Calculated properties

Calculations on a sheet of TiTe2 (two layers, parallel, Te over Te) with PBE+D3(BJ) yield an electron work function of 4.79 eV.